Simulation summary

[r²SCAN] AgGaSiS4 [I-4], neutral Ga vacancy, Ga-rich: E_form = 4.7 eV
[r²SCAN] Ni3As [Cmcm] (remark: the magnetic order is undecided): magnetic moment = 0.1 μB/atom